- dicobalt hexacarbonyl tert-butylacetylene adsorbed on Ir(111), with a quarter layer of O in fcc hollows (2×2), coverage 0.98 per nm², intact: r2SCAN+rVV10 (remark: not checked against measurements; at best metastable, as a reacted form is lower in r2SCAN+rVV10) E_slab+ads − E_slab − E_ads,free -1.90 eV
- Ru(acac)2(CO)2 adsorbed on Ru(10-15) precovered with 4.1 CH3 per nm², 1.69 nm² cell, acac: acetylacetonate: optB88-vdW//rev-vdW-DF2 (remark: the same calculation in rev-vdW-DF2 missed its lab check on clean surfaces) chemisorption or physisorption energy (negative if bound) -2.54 eV